We ran ωB97M-V/C-PCM//B3LYP-D4 on aqueous-phase Zn–O bond scission by H<sub>3</sub>PO<sub>4</sub> in the Zn(OH)(H<sub>2</sub>O)<sub>2</sub>–OGa(OH)<sub>2</sub>(H<sub>2</sub>O) cluster model of In-, Ga-, Zn- or Sn-based oxides (IGZO, ITO, etc.) (3 extra explicit H2O, [etchant] = 1 M, incoming ligand coordinates to the metal first) (remark: this method missed its lab check; the change with temperature is unreliable; the metal has fewer neighbors than in many solids, so may react far more easily than its film; the metal may hold too few waters; ωB97M-V's barriers on metals are below measured ones; forms with a further bridge, which can be much lower, were left out) and found that its log10 k (Eyring, per bond, k in s⁻¹, 80 °C, 1 M etchant) is 7.4 and its log10 k (Eyring, per bond, k in s⁻¹, 160 °C, 1 M etchant) is 8.1.
We ran r²SCAN-D4/SMD//B3LYP-D4 on the aqueous cleavage of the W-N bond of WO2(OH)-NHWO2OH (a cluster model of the oxidised surface of a nitride of W) by HF2⁻ (3 further explicit waters, etchant at 1 mol/L, a path on which the metal first binds the new group) (remark: this method missed its lab check; the change with temperature is unreliable; the metal has fewer neighbors than in many solids, so may react far more easily than its film; the metal may hold too few waters; ωB97M-V's barriers on metals are below measured ones; forms with a further bridge, which can be much lower, were left out) and found that its log10 k (Eyring, per bond, k in s⁻¹, 80 °C, 1 M etchant) is 9.2.
When the aqueous-phase hydrolysis of the Si-O linkage by H<sub>3</sub>O⁺ in the Si(OH)F<sub>2</sub>-OSiH<sub>3</sub> cluster representing SiO<sub>2</sub> (plus 4 explicit H2O, etchant conc. 1 M, proceeding associatively) is calculated with LC-ωPBE-D3(BJ)/SMD//B3LYP-D4 (remark: this method missed its lab check; the change with temperature is unreliable; probably too high, as the hydronium must stay beside the bond), the log10 k (Eyring, per bond, k in s⁻¹, 80 °C, 1 M etchant) is 1.8 and the log10 k (Eyring, per bond, k in s⁻¹, 160 °C, 1 M etchant) is 2.0.
When the aqueous cleavage of the Si-C bond of SiF3-C2H5 (a cluster model of a low-k film, as made or after a plasma) by acid hydrolysis with H3O⁺ (3 further explicit waters, etchant at 1 mol/L, associative path) is calculated with DLPNO-CCSD(T)/CBS//B3LYP-D4 plus ωB97M-V/SMD solvation (remark: this method missed its lab check; the change with temperature is unreliable; probably too high, as the hydronium must stay beside the bond), the log10 k (Eyring, per bond, k in s⁻¹, 80 °C, 1 M etchant) is -17.8 and the log10 k (Eyring, per bond, k in s⁻¹, 160 °C, 1 M etchant) is -14.2.